Calculated properties

- MnFe5Co6 (C2/m), Pt substituting for Co (next to 6 Fe and 2 Mn), 1 in 12: r²SCAN ΔE_sub -0.09 eV
- Ir2TaTi (#123), molybdenum-for-tantalum substitution, substitution level 1/8: GGA-PBEsol ΔE_sub 0.70 eV
- SnTi2 (#194), silicon-for-tin substitution, substitution level 1/12: HSE ΔE_sub -0.66 eV
- ordered V3Sn0.25Ge0.75 (#47), aluminum-for-germanium substitution (site 2 of 2), substitution level 1/6: PET-OMat-S (machine-learned potential) ΔE_sub 0.77 eV
- tetragonal perovskite BTO, rubidium-for-barium substitution, substitution level 1/8: r²SCAN+rVV10 (remark: doubtful: it includes the strain energy of another functional's geometry) ΔE_sub 5.16 eV
- Y6As2PTe3 (#2), selenium-for-tellurium substitution (site 2 of 2), substitution level 1/9: PET-OMAD-S (machine-learned potential) ΔE_sub -0.73 eV
- copper mercury iodide (#111), sulfur-for-iodine substitution, substitution level 1/16: r²SCAN+SOC (remark: doubtful: it includes the strain energy of another functional's geometry) ΔE_sub 0.56 eV
- AuKRbAs (#40), cadmium-for-gold substitution, substitution level 1/8: r²SCAN (remark: doubtful) ΔE_sub 1.22 eV
- C15 V2Ta, manganese-for-tantalum substitution, substitution level 1/8: optB88-vdW (remark: doubtful: it includes the strain energy of another functional's geometry) ΔE_sub 0.90 eV
- CdPdGd (#157), platinum-for-palladium substitution (next to 6 Cd and 3 Gd), substitution level 1/9: MACE-MPA-0 (machine-learned potential) ΔE_sub -0.34 eV
- M'-type gadolinium tantalate, tellurium-for-tantalum substitution, substitution level 1/4: GGA-PBEsol ΔE_sub 7.32 eV
- Ge2Sb2SeTe4 (#8), cadmium-for-antimony substitution (next to 2 Se and 4 Te), substitution level 1/8: HSE (remark: doubtful: it includes the strain energy of another functional's geometry) ΔE_sub -0.56 eV